Computed values

With PBEsol on HSE06 geometries, we obtain for Mg_B–Hᵢ in zinc-blende BN (charge +1, spin 1/2, about Cs symmetry, nucleus: B with 4 N at 1.52 to 1.57 Å, 1.52 Å from the atom with the most spin) (remark: probably depends on the cell's size) a ¹¹B Fermi contact term A_iso of -6.65 MHz, a ¹¹B anisotropic hyperfine constant b (A∥ = a + 2b) of -0.77 MHz, a nuclear quadrupole coupling constant of ¹¹B of 0.24 MHz and a N↑ − N↓ in the atom's Voronoi cell of 0.001 electrons.